Calculated properties

formula & symmetry & case & method & remark & top zone-centre optical mode [cm⁻¹] \\
\hline
D03 triiron aluminide & - & (001)-plane biaxial strain: -1% & DFT-HSE06 & doubtful: the run may have ended in a false, metastable or unconverged electronic or spin state; without LO-TO splitting & 322 \\
RbLiH2I4 & I222 & - & DFT-HSE06 & without LO-TO splitting & 699 \\
NaMgAsO4 & I-4 & - & PET-OMat-S+D3(BJ) (machine-learned potential) & without LO-TO splitting & 813 \\
Hf$_2$IrPd & I4/mmm & - & DFT-PBEsol & without LO-TO splitting & 143 \\
GeSi$_{13}$ & R3m & - & DFT-r2SCAN & without LO-TO splitting & 515 \\
YAuP & P-6m2 & - & DFT-HSE06 & without LO-TO splitting & 303 \\